Simulation summary

the aqueous reaction of NH3 with Si(OH)3–N(SiH3)2 (a molecular model of silicon nitride) to cleave the Si–N linkage (with 3 extra explicit water molecules and 1 M etchant, via an associative route) was studied in ωB97M-V/SMD//B3LYP-D4 (remark: this method missed its lab check), where its Gibbs energy of the reactant complex relative to the separated reactants (25 °C) equals 21.1 kJ/mol, its Gibbs energy of the first transition state relative to the separated reactants (Si-N forms, 25 °C) equals 112.0 kJ/mol, its Gibbs energy of the intermediate relative to the separated reactants (adduct, 25 °C) equals 92.2 kJ/mol and its Gibbs energy of the product complex relative to the separated reactants (25 °C) equals 17.5 kJ/mol.
Within LC-ωPBE-D3(BJ)/SMD//B3LYP-D4, Si-N bond breaking by H2O (HF-assisted, aqueous, Si3N4 cluster model SiF3-NHSiH3) (with 3 extra explicit water molecules and 1 M etchant, via an associative route) (remark: this method missed its lab check) is found to have a Gibbs energy of the reactant complex relative to the separated reactants (25 °C) of 29.9 kJ/mol, a Gibbs energy of the first intermediate relative to the separated reactants (adduct, 25 °C) of 21.5 kJ/mol, a Gibbs energy of the second transition state relative to the separated reactants (4 H transfers, 25 °C) of 22.4 kJ/mol, a Gibbs energy of the second intermediate relative to the separated reactants (adduct, 25 °C) of -10.9 kJ/mol and a Gibbs energy of the product complex relative to the separated reactants (25 °C) of -38.5 kJ/mol.
Within PBE0-D3(BJ)/SMD//B3LYP-D4, Si-N bond breaking by H2O (HF-assisted, aqueous, Si3N4 cluster model Si(NHSiH3)2F-NHSiH3) (with 3 extra explicit water molecules and 1 M etchant, via an associative route) (remark: this method missed its lab check) is found to have a Gibbs energy of the reactant complex relative to the separated reactants (25 °C) of 27.0 kJ/mol, a Gibbs energy of the first transition state relative to the separated reactants (Si-O forms, 25 °C) of 56.9 kJ/mol, a Gibbs energy of the first intermediate relative to the separated reactants (adduct, 25 °C) of 47.5 kJ/mol, a Gibbs energy of the second transition state relative to the separated reactants (2 H transfers, 25 °C) of 55.9 kJ/mol, a Gibbs energy of the second intermediate relative to the separated reactants (adduct, 25 °C) of 23.4 kJ/mol and a Gibbs energy of the third intermediate relative to the separated reactants (adduct, 25 °C) of 25.1 kJ/mol.
the aqueous oxidation of the Si-H bond of Si(GeH3)F2-H (a cluster model of SiGe) by HO2⁻ (3 further explicit waters, etchant at 1 mol/L, multistep oxidation) was studied in ωB97M-V/C-PCM//B3LYP-D4 (remark: this method missed its lab check), where its Gibbs energy of the reactant complex relative to the separated reactants (25 °C) equals 12.3 kJ/mol, its Gibbs energy of the intermediate relative to the separated reactants (adduct, 25 °C) equals -60.8 kJ/mol and its Gibbs energy of the product complex relative to the separated reactants (25 °C) equals -509.5 kJ/mol.
the aqueous cleavage of the Sn-O bond of Sn(OH)3-OSn(OH)3 (a cluster model of SnO2) by HF with H3O⁺ (3 further explicit waters, etchant at 1 mol/L, its parts already together, a path on which the metal first binds the new group) was studied in ωB97M-V/C-PCM//B3LYP-D4 (remark: this method missed its lab check; includes the metal's uptake of water; the metal may hold too few waters; forms with a further bridge, which can be much lower, were left out), where its Gibbs energy of the reactant complex relative to the separated reactants (25 °C) equals -98.1 kJ/mol, its Gibbs energy of the first transition state relative to the separated reactants (Sn-F forms, 25 °C) equals -71.8 kJ/mol, its Gibbs energy of the intermediate relative to the separated reactants (with the bond whole and a new group other than water on the metal, 25 °C) equals -154.1 kJ/mol, its Gibbs energy of the second transition state relative to the separated reactants (Sn-O breaks, 25 °C) equals -108.0 kJ/mol and its Gibbs energy of the product complex relative to the separated reactants (25 °C) equals -114.5 kJ/mol.
oxidation by aqueous H2O2 of the Ge–H bond in SiGe modeled as a Ge(SiH3)2(OH)–H cluster (+3 explicit H2O, 1 M etchant, 1-step oxidation) was studied in r2SCAN-D4/SMD//B3LYP-D4 (remark: this method missed its lab check), where its Gibbs energy of the reactant complex relative to the separated reactants (25 °C) equals 15.1 kJ/mol, its Gibbs energy of the transition state relative to the separated reactants (Ge-O forms, H-O forms, Ge-H breaks, O-O breaks and 3 H transfers, 25 °C) equals 77.3 kJ/mol and its Gibbs energy of the product complex relative to the separated reactants (25 °C) equals -365.4 kJ/mol.
Si(OSiH3)F2-OSiH3 + NH2OH(aq) (Si–O cleavage, attack via the etchant's O, SiO2 cluster model) (with 3 extra explicit water molecules and 1 M etchant, via an associative route) was studied in ωB97M-V/C-PCM//B3LYP-D4 (remark: this method missed its lab check), where its Gibbs energy of the reactant complex relative to the separated reactants (25 °C) equals 30.0 kJ/mol, its Gibbs energy of the first transition state relative to the separated reactants (Si-O forms, 25 °C) equals 50.3 kJ/mol, its Gibbs energy of the first intermediate relative to the separated reactants (adduct, 25 °C) equals 8.6 kJ/mol, its Gibbs energy of the second transition state relative to the separated reactants (Si-O forms, 25 °C) equals 31.3 kJ/mol, its Gibbs energy of the second intermediate relative to the separated reactants (adduct, 25 °C) equals 26.9 kJ/mol and its Gibbs energy of the third transition state relative to the separated reactants (3 H transfers, 25 °C) equals 63.0 kJ/mol.
the aqueous cleavage of the Si-O bond of Si(OCH3)2(CH2OC(O)(CH2CH2CH3))-OCH3 by OH⁻ (with 3 extra explicit water molecules and 1 M etchant, via an associative route) was studied in ωB97M-V/SMD//B3LYP-D4 (remark: this method missed its lab check), where its Gibbs energy of the reactant complex relative to the separated reactants (25 °C) equals 31.5 kJ/mol, its Gibbs energy of the first transition state relative to the separated reactants (Si-O forms and H transfer, 25 °C) equals 58.7 kJ/mol, its Gibbs energy of the intermediate relative to the separated reactants (adduct, 25 °C) equals 7.6 kJ/mol, its Gibbs energy of the second transition state relative to the separated reactants (Si-O breaks and H transfer, 25 °C) equals 31.0 kJ/mol and its Gibbs energy of the product complex relative to the separated reactants (25 °C) equals -19.5 kJ/mol.
Within LC-ωPBE-D3(BJ)/SMD//B3LYP-D4, the wet-etch step in which HF(aq) and H3O⁺(aq) together cleave the Si-O bond of Si(OH)3-OB(OH)2 (model cluster for borosilicate glass) (associative reaction path, 1 M etchant as a preformed complex, 3 added explicit waters) (remark: this method missed its lab check) is found to have a Gibbs energy of the reactant complex relative to the separated reactants (25 °C) of 24.3 kJ/mol, a Gibbs energy of the first transition state relative to the separated reactants (Si-F forms and 2 H transfers, 25 °C) of 62.0 kJ/mol, a Gibbs energy of the intermediate relative to the separated reactants (adduct, 25 °C) of 28.9 kJ/mol, a Gibbs energy of the second transition state relative to the separated reactants (Si-O breaks and 2 H transfers, 25 °C) of 44.6 kJ/mol and a Gibbs energy of the product complex relative to the separated reactants (25 °C) of 12.5 kJ/mol.
Within ωB97M-V/C-PCM//B3LYP-D4, the aqueous reaction of the HF2⁻ ion with Ge(OH)3-NH2 (a model cluster for the oxidised surface of germanium nitride) that breaks the Ge–N bond (with 3 extra explicit water molecules and 1 M etchant, via an associative route) (remark: this method missed its lab check) is found to have a Gibbs energy of the reactant complex relative to the separated reactants (25 °C) of 21.1 kJ/mol, a Gibbs energy of the first transition state relative to the separated reactants (Ge-F forms, 25 °C) of 34.9 kJ/mol, a Gibbs energy of the first intermediate relative to the separated reactants (adduct, 25 °C) of -23.6 kJ/mol, a Gibbs energy of the second transition state relative to the separated reactants (Ge-F forms, 25 °C) of 4.0 kJ/mol, a Gibbs energy of the second intermediate relative to the separated reactants (adduct, 25 °C) of -33.3 kJ/mol and a Gibbs energy of the third transition state relative to the separated reactants (Ge-N breaks, 25 °C) of -7.3 kJ/mol.
the aqueous cleavage of the Ge-H bond of GeH(GeH3)2-H (a cluster model of germanium) by OH⁻ (6 further explicit waters, etchant at 1 mol/L, direct path with no adduct) was studied in LC-ωPBE-D3(BJ)/SMD//B3LYP-D4 (remark: this method missed its lab check), where its Gibbs energy of the reactant complex relative to the separated reactants (25 °C) equals 28.2 kJ/mol, its Gibbs energy of the intermediate relative to the separated reactants (with the bond broken and a new group on the center, 25 °C) equals 120.1 kJ/mol, its Gibbs energy of the second transition state relative to the separated reactants (H transfer, 25 °C) equals 122.8 kJ/mol and its Gibbs energy of the product complex relative to the separated reactants (25 °C) equals 26.3 kJ/mol.
the aqueous cleavage of the Si-C bond of Si(OH)3-CH2Cl (a cluster model of a low-k film, as made or after a plasma) by F⁻ (with 3 extra explicit water molecules and 1 M etchant, via an associative route) was studied in DLPNO-CCSD(T)/CBS//B3LYP-D4 plus ωB97M-V/SMD solvation (remark: this method missed its lab check), where its Gibbs energy of the reactant complex relative to the separated reactants (25 °C) equals 12.9 kJ/mol, its Gibbs energy of the first transition state relative to the separated reactants (Si-F forms, 25 °C) equals 43.5 kJ/mol, its Gibbs energy of the intermediate relative to the separated reactants (adduct, 25 °C) equals 31.7 kJ/mol, its Gibbs energy of the second transition state relative to the separated reactants (Si-C breaks and H transfer, 25 °C) equals 123.1 kJ/mol and its Gibbs energy of the product complex relative to the separated reactants (25 °C) equals -73.0 kJ/mol.
In–N bond cleavage in InCl2(H2O)-NH2 (a cluster model of InN) by HF in aqueous solution (with 3 extra explicit water molecules and 1 M etchant, route where the new group first attaches to the metal) was studied in ωB97M-V/C-PCM//B3LYP-D4 (remark: this method missed its lab check; includes the metal's uptake of water; the metal may hold too few waters), where its Gibbs energy of the reactant complex relative to the separated reactants (25 °C) equals -43.3 kJ/mol, its Gibbs energy of the first transition state relative to the separated reactants (In-F forms, 25 °C) equals -1.9 kJ/mol, its Gibbs energy of the intermediate relative to the separated reactants (with the bond whole and a new group other than water on the metal, 25 °C) equals -54.0 kJ/mol, its Gibbs energy of the second transition state relative to the separated reactants (In-N breaks, 25 °C) equals 10.9 kJ/mol and its Gibbs energy of the product complex relative to the separated reactants (25 °C) equals -21.1 kJ/mol.
Within ωB97M-V/SMD//B3LYP-D4, F⁻-promoted hydrolytic cleavage of the Si–N bond of Si(OH)3-NH2 (a cluster representing silicon nitride) in water (with 3 extra explicit water molecules and 1 M etchant, via an associative route) (remark: this method missed its lab check) is found to have a Gibbs energy of the reactant complex relative to the separated reactants (25 °C) of 12.2 kJ/mol, a Gibbs energy of the first transition state relative to the separated reactants (Si-O forms, 25 °C) of 54.7 kJ/mol, a Gibbs energy of the intermediate relative to the separated reactants (adduct, 25 °C) of 51.0 kJ/mol, a Gibbs energy of the second transition state relative to the separated reactants (Si-N breaks and H transfer, 25 °C) of 58.3 kJ/mol and a Gibbs energy of the product complex relative to the separated reactants (25 °C) of -34.8 kJ/mol.
the reaction SiH(GeH3)2-H + F⁻ (Si-H cleavage, aqueous, SiGe cluster model) (with 3 extra explicit water molecules and 1 M etchant, via an associative route) was studied in PBE0-D3(BJ)/SMD//B3LYP-D4 (remark: this method missed its lab check), where its Gibbs energy of the reactant complex relative to the separated reactants (25 °C) equals 33.8 kJ/mol, its Gibbs energy of the first transition state relative to the separated reactants (Si-F forms, 25 °C) equals 58.4 kJ/mol, its Gibbs energy of the intermediate relative to the separated reactants (adduct, 25 °C) equals 51.6 kJ/mol, its Gibbs energy of the second transition state relative to the separated reactants (Si-H breaks and H transfer, 25 °C) equals 114.5 kJ/mol and its Gibbs energy of the product complex relative to the separated reactants (25 °C) equals -4.2 kJ/mol.
Si–N bond cleavage in Si(OH)3-NHBH2 (a cluster model of SiBN) by H3PO4 in aqueous solution (3 more waters included explicitly, 1 mol dm⁻³ etchant, proceeds directly with no adduct) was studied in ωB97M-V/SMD//B3LYP-D4 (remark: this method missed its lab check), where its Gibbs energy of the reactant complex relative to the separated reactants (25 °C) equals 18.3 kJ/mol, its Gibbs energy of the transition state relative to the separated reactants (Si-O forms and Si-N breaks, 25 °C) equals 99.5 kJ/mol and its Gibbs energy of the product complex relative to the separated reactants (25 °C) equals -27.8 kJ/mol.
the breaking of the Si-N bond by OH⁻(aq) in SiN_x modeled as the cluster Si(NH2)2(OH)-NHSiH3 (no further explicit waters, etchant at 1 mol/L, associative path) was studied in ωB97M-V/SMD//B3LYP-D4 (remark: this method missed its lab check; with so few waters the separated reactants lie too high, so the etchant seems too reactive), where its Gibbs energy of the reactant complex relative to the separated reactants (25 °C) equals -29.5 kJ/mol, its Gibbs energy of the first transition state relative to the separated reactants (Si-O forms and H transfer, 25 °C) equals 30.7 kJ/mol, its Gibbs energy of the intermediate relative to the separated reactants (adduct, 25 °C) equals -10.9 kJ/mol, its Gibbs energy of the second transition state relative to the separated reactants (Si-N breaks and H transfer, 25 °C) equals 40.6 kJ/mol and its Gibbs energy of the product complex relative to the separated reactants (25 °C) equals -44.1 kJ/mol.
Within DLPNO-CCSD(T)/CBS//B3LYP-D4 plus ωB97M-V/SMD solvation, the aqueous reaction of HF2⁻ with [B(OH)F2-OSiH3]⁻ (a cluster representing borosilicate glass) that breaks the B–O bond (microsolvated by 3 additional H2O, c(etchant) = 1 mol/L, dissociative path) (remark: this method missed its lab check; continuum solvation is poor at so high a charge) is found to have a Gibbs energy of the reactant complex relative to the separated reactants (25 °C) of 24.6 kJ/mol, a Gibbs energy of the intermediate relative to the separated reactants (with the bond broken and nothing in its place, 25 °C) of 87.7 kJ/mol and a Gibbs energy of the product complex relative to the separated reactants (25 °C) of 10.1 kJ/mol.
Within ωB97M-V/SMD//B3LYP-D4, the aqueous cleavage of the Si-Si bond of Si(AsH2)(SiH3)(OH)-SiH3 (a cluster model of silicon with arsenic) by F⁻ (with 3 extra explicit water molecules and 1 M etchant, via an associative route) (remark: this method missed its lab check) is found to have a Gibbs energy of the reactant complex relative to the separated reactants (25 °C) of 22.8 kJ/mol, a Gibbs energy of the first transition state relative to the separated reactants (Si-F forms, 25 °C) of 38.9 kJ/mol, a Gibbs energy of the intermediate relative to the separated reactants (adduct, 25 °C) of 27.0 kJ/mol, a Gibbs energy of the second transition state relative to the separated reactants (Si-Si breaks and H transfer, 25 °C) of 66.5 kJ/mol and a Gibbs energy of the product complex relative to the separated reactants (25 °C) of -61.3 kJ/mol.
Within ωB97M-V/C-PCM//B3LYP-D4, the aqueous cleavage of the Zr-O bond of Zr(OH)3-OZr(OH)3 (a cluster model of ZrO2) by NH2OH (by its O) (3 further explicit waters, etchant at 1 mol/L, direct path with no adduct) (remark: this method missed its lab check; includes the metal's uptake of water; the metal may hold too few waters; forms with a further bridge, which can be much lower, were left out) is found to have a Gibbs energy of the reactant complex relative to the separated reactants (25 °C) of -126.4 kJ/mol, a Gibbs energy of the transition state relative to the separated reactants (Zr-O forms and Zr-O breaks, 25 °C) of -57.9 kJ/mol and a Gibbs energy of the product complex relative to the separated reactants (25 °C) of -67.1 kJ/mol.
Within r2SCAN-D4/SMD//B3LYP-D4, the aqueous cleavage of the Sn-O bond of Sn(OH)3-OZn(OH)(H2O)2 (a cluster model of an oxide of In, Ga, Zn or Sn, such as IGZO or ITO) by oxalic acid (3 further explicit waters, etchant at 1 mol/L) (remark: this method missed its lab check; includes the metal's uptake of water; the metal may hold too few waters; forms with a further bridge, which can be much lower, were left out) is found to have a Gibbs energy of the reactant complex relative to the separated reactants (25 °C) of -69.0 kJ/mol and a Gibbs energy of the product complex relative to the separated reactants (25 °C) of -141.7 kJ/mol.
Within LC-ωPBE-D3(BJ)/SMD//B3LYP-D4, the aqueous cleavage of the Al-Sb bond of Al(OH)2(H2O)-SbH2 (a cluster model of AlSb) by acid hydrolysis with H3O⁺ (3 further explicit waters, etchant at 1 mol/L, hydrolysis) (remark: this method missed its lab check; includes the metal's uptake of water; the metal may hold too few waters) is found to have a Gibbs energy of the reactant complex relative to the separated reactants (25 °C) of -9.9 kJ/mol, a Gibbs energy of the first transition state relative to the separated reactants (Al-Sb breaks, 25 °C) of 35.1 kJ/mol, a Gibbs energy of the intermediate relative to the separated reactants (with the bond broken and no new group other than water on the metal, 25 °C) of 16.5 kJ/mol and a Gibbs energy of the product complex relative to the separated reactants (25 °C) of -71.1 kJ/mol.
Si–O bond cleavage in SiF3-OSiH3 (a cluster model of SiO2) by H2F3⁻ in aqueous solution (with 3 extra explicit water molecules and 1 M etchant, via an associative route) was studied in LC-ωPBE-D3(BJ)/SMD//B3LYP-D4 (remark: this method missed its lab check), where its Gibbs energy of the reactant complex relative to the separated reactants (25 °C) equals 30.0 kJ/mol, its Gibbs energy of the first transition state relative to the separated reactants (Si-F forms, 25 °C) equals 33.7 kJ/mol, its Gibbs energy of the first intermediate relative to the separated reactants (adduct, 25 °C) equals -16.7 kJ/mol, its Gibbs energy of the second transition state relative to the separated reactants (Si-F forms and 3 H transfers, 25 °C) equals 11.3 kJ/mol, its Gibbs energy of the second intermediate relative to the separated reactants (adduct, 25 °C) equals -24.8 kJ/mol and its Gibbs energy of the third intermediate relative to the separated reactants (adduct, 25 °C) equals -26.1 kJ/mol.
Within LC-ωPBE-D3(BJ)/SMD//B3LYP-D4, the aqueous cleavage of the Si-O bond of Si(OH)F2-OH by OH⁻ (3 further explicit waters, etchant at 1 mol/L, associative path) (remark: this method missed its lab check) is found to have a Gibbs energy of the reactant complex relative to the separated reactants (25 °C) of -31.3 kJ/mol, a Gibbs energy of the first transition state relative to the separated reactants (Si-O forms and H transfer, 25 °C) of 25.1 kJ/mol, a Gibbs energy of the intermediate relative to the separated reactants (adduct, 25 °C) of -50.8 kJ/mol, a Gibbs energy of the second transition state relative to the separated reactants (Si-O breaks and 2 H transfers, 25 °C) of 22.1 kJ/mol and a Gibbs energy of the product complex relative to the separated reactants (25 °C) of -50.8 kJ/mol.